Simulation summary

compound	space group	case	theory	remark	effective mass of electrons [m0]
tetragonal Al2 As3 Ga1	I-4m2	-	DFT (r2SCAN)	doubtful	0.14
orthorhombic Ge2 O8 Si1 Sn1	Immm	+1.5% axial strain in the [001] direction	DFT-PBEsol	-	0.25
rhombohedral Li2 Mo1 O6 Ti1	R3	-	DFT-PBEsol	doubtful	1.56
SnSi3O8	C2/m	-2% biaxial strain in the (010) plane	DFT (r2SCAN)	-	0.41
rhombohedral Pb1 S2 Zn1	R-3m	(0001) in-plane biaxial strain of -1.5%	AM05	-	0.28
NiPS3	C2/m	+1% biaxial strain in the (001) plane	rev-vdW-DF2	doubtful	1.24
tetragonal Al2 As2 In1 P1	I-4m2	pressurized to 0.5 GPa	DFT (r2SCAN)	doubtful	0.34
Al6 S1 Se5	-	two-dimensional crystal	GLLB-SC	doubtful	0.60